DFT results

Q: What does DFT (PBEsol) give for randomly placed Li vacancies in cubic Al3Li (space group #221) (5.8 defects per 100 lattice sites, i.e. 23% of the Li sublattice)?
A: The typical nearest-neighbour Li–Li separation is 3.95 angstrom, the typical nearest-neighbor distance from Li to Al is 2.80 angstrom and the typical nearest-neighbour Al–Al separation is 2.77 angstrom.

Q: What does DFT (PBEsol) give for randomly placed Li vacancies in cubic LiAl (space group #227) (6.2 defects per 100 lattice sites, i.e. 12% of the Li sublattice)?
A: The typical nearest-neighbour Li–Li separation is 2.75 angstrom, the typical nearest-neighbor distance from Li to Al is 2.70 angstrom and the typical nearest-neighbour Al–Al separation is 2.70 angstrom.